First-principles data

r2SCAN gives Ca3TiO5 (Immm) (no spin) an atomic volume of 12.9 A^3/atom.